Compound	System	Theory	Shortest center-to-ligand V-S distance [Å]	Longest V(center)–S(ligand) distance [Å]	Smallest angle subtended at vanadium by two bonded sulfur atoms [deg]	Widest S–V–S angle [deg]
gaseous V(SMe)4⁺	singlet, cation of: tetrakis(methanethiolato)vanadium	ωB97X-D3(BJ)	2.127	2.156	100	121